Simulation summary

Crystal & Space group & System & Theory & Reaction energy for hydrolysis to H2Se [eV per H₂O] \\
\hline
Mg6Se5S & C2/m, monoclinic & anion: Se & r2SCAN+rVV10 & -0.40 \\